Computed values

Task: estimate the HSE06+D3(BJ)-ATM result for hexagonal lanthanum oxide (space group P-3m1).
Answer: calculated widest gap near the Fermi level 5.357 eV and calculated gap between filled and empty levels 5.357 eV
Experiment gives it a band gap of 5.5 eV.

Q: What does LDA give for the (11-20) surface plane of Nb2CO (space group P-6m2) (7.5 Å thick layer)?
A: The density of states within about 0.2 eV of the Fermi level is 0.650 states/eV per atom.

Task: estimate the RPBE result for Mn replacing Si in SiGe (space group P-6m2) (1-in-18 replacement) (remark: doubtful: it includes the strain energy of another functional's geometry).
Answer: substitution energy 1.5 eV

Q: What does PBEsol give for the (11-20) surface plane of ScAgS2 (space group R3m) (3.7 Å thick layer)?
A: The ionization energy is 5.9 eV.

Task: estimate the HSE06@PBE result for β-germanium nitride.
Answer: calculated widest gap near the Fermi level 3.611 eV and calculated gap between filled and empty levels 3.611 eV

Task: estimate the HSE06@PBE result for the (010) surface of Ga3AlP3As (space group Cm) (3.9 Å film).
Answer: calculated band gap 2.6 eV

Task: estimate the PBEsol result for Cu replacing Si in HfCoNiSi2 (space group I-4m2) (1-in-10 replacement).
Answer: substitution energy 1.9 eV

Task: estimate the MS2 result for the (11-20) surface plane of GaAlP2 (space group R3m) (11.6 Å thick layer).
Answer: ionization energy 5.8 eV

Q: What does r²SCAN give for the (010) surface plane of TaVO5 (space group P2_1/m) (7.5 Å thick layer)?
A: The mean distance to the nearest neighbour is 1.759 Å, the distance between the film's outermost nuclei is 6.201 Å and the shortest distance between two atoms is 1.592 Å.

Task: estimate the r²SCAN result for Sc8AlGaN10 (space group P-1) (remark: doubtful: it includes the strain energy of another functional's geometry).
Answer: formation energy -1.9 eV/atom

Q: What does PBE give for Bi replacing Ta in Li2TaNbO6 (space group Amm2) (1-in-4 replacement)?
A: The substitution energy is 8.3 eV.

Q: What does PBE give for the (11-20) surface plane of NiCuAl (space group P3m1) (5.4 Å thick layer)?
A: The work function is 4.2 eV.

Task: estimate the vdW-DF-cx result for the (010) surface plane of PtPdSi2 (space group P2_1/m) (5.3 Å thick layer).
Answer: density of states within about 0.2 eV of the Fermi level 0.390 states/eV per atom

Q: What does PBE give for the (11-20) surface plane of RuIr (space group P-6m2) (6.8 Å thick layer)?
A: The work function is 4.6 eV.

Task: estimate the r²SCAN result for P replacing Se (site 2 of 2) in TlGaTeSe (space group Ama2) (1-in-8 replacement).
Answer: substitution energy 2.1 eV

Q: What does LDA give for YCu (space group Pm-3m)?
A: The density of states within about 0.4 eV of the Fermi level is 0.697 states/eV per atom.